We ran rev-vdW-DF2 on the band of the O-H stretch of hydrogen-bonded OH bonded to Si (one mode per cell) at the reacting site after the step O-Ru(C5H5)* + H2O → O-Ru(OH)* + CpH (earlier: RuCp2 binds at O-H and loses Cp as CpH) on α-cristobalite SiO2(101) with 4.9 single silanols per nm² (1.6 nm² cell) (remark: such values missed their lab check in r2SCAN+rVV10; the product may have lower forms) and found that its ν̃_harm is 3225 1/cm.
We ran DFT-PBEsol on the band of the bend of OH bonded to two Hf (the 3rd highest in wavenumber of 3 such; 4 modes per cell) on hydroxylated (001) surface of monoclinic HfO2 with 7.6 bridging OH groups per nm² (1.1 nm² cell) (remark: such values missed their lab check in r2SCAN+rVV10; less sure, as it couples to atoms that were held) and found that its harmonic vibrational frequency (intensity-weighted average) is 642 1/cm.
When the band of the antisymmetric C-H stretch of CH3 bonded to Al (2 modes per cell) at the reacting site after the step AlMe2(OiPr) → AlMe(OiPr)* + Me* on Ru(0001) with no preadsorbed species (1.0 nm² cell) is calculated with r²SCAN+rVV10 (remark: such values missed their lab check in r2SCAN+rVV10; the product may have lower forms), the harmonic vibrational frequency (intensity-weighted average) is 3087 1/cm, the anharmonic wavenumber estimated from a Morse potential is 2958 1/cm and the harmonic wavenumber ν̃ of the deuterated analogue (D instead of H) is 2283 1/cm.
When the band of the rock of CH3 bonded to C (mixed with the twist of CH2 bonded to C and Si; one mode per cell) at the reacting site after the step N-H* + Si(nPr)(OMe)3 → N-Si(nPr)(OMe)2* + MeOH on β-phase Si3N4 (0001) surface with areal densities of 6.0 NH2/nm² and 6.0 NH/nm² (1.5 nm² cell) is calculated with DFT-PBEsol (remark: such values missed their lab check in r2SCAN+rVV10; the product may have lower forms), the ν̃_harm is 1182 1/cm.